DFT-r2SCAN run on Ge dangling bond (backed by three Ge) with added OH near the HfO₂/Ge(001) interface, 0.6 Å deep in Ge, interface 2, bottom Ge(001)/HfO₂ interface (remark: one site in one model; one charge is only metastable; a lower structure may be missing; the passivant also bonds to other atoms; a nearby site is lower; a lower state of another sort isn't counted; its depth differs with its charge; the same calculation in HSE06 missed its lab check) finished: trap energy ET − EV for the 0/-1 transition, referenced to the Ge valence band = 1.36 eV
DFT-HSE06 run on Ge vacancy defect near the (001) Ge/Al₂O₃ interface, 0.6 Å into the Ge from interface 1, the upper (001) face of Ge against Al2O3, at a site bonded to 2 Ge + 2 O (remark: one site in one model; one charge is only metastable; includes a wider rearrangement of the stack; the carrier is trapped on other atoms nearby; its rebonding leaves an atom further out short of a bond; not converged with the cell's size; this method missed its lab check) finished: trap energy ET − EV for the 0/-1 transition, referenced to the Ge valence band = -0.02 eV, distance of the (0/-1) trap level below EC of Ge = 0.68 eV, (0/-1) charge transition level above the VBM of amorphous Al₂O₃ = 2.26 eV, E_CBM(a-Al₂O₃) − ε(0/-1) = 3.17 eV
DFT-r2SCAN run on a Ge dangling bond (backed by two O and one Ge) with P in place of the Ge near the interface of GeO2 on Ge(001) (model 2), 1.2 Å into the amorphous GeO2 from interface 1 (remark: one site in one model; a metastable level in HSE06; the defect moves or rebonds away from this site; its depth differs with its charge; the same calculation in HSE06 missed its lab check) finished: trap energy ET − EV for the +2/+1 transition, referenced to the Ge valence band = 0.11 eV